Computed values

AuSn2Sb (space group R-3m, no. 166) / DFT-HSE06 / K_0 64 GPa
Ca2La4Sn2ON (space group I4/mmm, no. 139) / DFT-PBEsol / K_0 71 GPa